First-principles data

Within HSE06 + spin-orbit coupling, the AlAs₀.₅₆₂₅Sb₀.₄₃₇₅–GaAs₀.₈₁₂₅Sb₀.₁₈₇₅ heterointerface, pseudomorphic on GaP₀.₃₇₅Sb₀.₆₂₅(001) is found to have an E_c(second layer) - E_c(first layer) of -0.538 eV, an E_v(first layer) - E_v(second layer) of -0.354 eV, a theoretical energy gap of the first layer of 1.554 eV and a theoretical energy gap of the second layer of 0.663 eV.
SrSnO3/CaZr0.75Hf0.25O3 on PbHf0.5Ti0.5O3(001) was studied in a dielectric-dependent hybrid + spin-orbit coupling (remark: this method failed a lab check: barrier for electrons), where its E_c(second layer) - E_c(first layer) equals 2.063 eV.
Within HSE06 + spin-orbit coupling, the Cd₀.₂₅Mg₀.₇₅S₀.₃₁₂₅Se₀.₆₈₇₅–In₀.₃₇₅Ga₀.₆₂₅As₀.₈₁₂₅Sb₀.₁₈₇₅ heterointerface, pseudomorphic on InP(110) (remark: this method failed a lab check: barrier for electrons) is found to have an E_c(second layer) - E_c(first layer) of -0.604 eV.
the Si₀.₈₇₅Ge₀.₁₂₅–Si heterointerface, pseudomorphic on Si₀.₉₆₈₇₅Ge₀.₀₃₁₂₅(001) was studied in HSE06 + spin-orbit coupling, where its E_c(second layer) - E_c(first layer) equals -0.055 eV, its E_v(first layer) - E_v(second layer) equals 0.119 eV, its theoretical energy gap of the first layer equals 1.038 eV and its theoretical energy gap of the second layer equals 1.102 eV.